r2SCAN gives orthorhombic PdPt5Ga2 [Pbam] an EFG V_zz (Pd) of -5.32 ×10²¹ V/m², an electric field gradient asymmetry η at the palladium nucleus of 0.14, an unsigned quadrupole coupling constant (QCC) of Pd of 84.8 MHz, a position of the highest-frequency peak in the palladium NQR spectrum of 25.4 MHz, an EFG V_zz (Ga) of 0.22 ×10²¹ V/m² and an electric field gradient asymmetry η at the gallium nucleus of 0.95.
r2SCAN gives monoclinic Sr2CaMg2 [P2_1/m] an EFG V_zz (Ca) of 1.65 ×10²¹ V/m², an electric field gradient asymmetry η at the calcium nucleus of 0.32, an unsigned quadrupole coupling constant (QCC) of Ca of 1.63 MHz and a position of the highest-frequency peak in the calcium NQR spectrum of 0.346 MHz.